Calculated properties

W replacing Ga, with added H, close to the interface of the a-SiO₂/a-InGaZnO₄ heterostructure, model no. 2, d_int = 2.5 Å (in a-InGaZnO₄, from interface #1) by HSE06 hybrid DFT (remark: one site in one model; includes a wider rearrangement of the stack; the passivant doesn't stay bonded at the defect; binding against interstitial H probably comes from the glass's unlike sites, not an attraction; an unsure charge correction; its depth differs with its charge; not checked against measurements) → binding energy relative to interstitial H 5.0 Å into amorphous InGaZnO₄, bound positive, midgap Fermi level of amorphous InGaZnO₄ 0.72 eV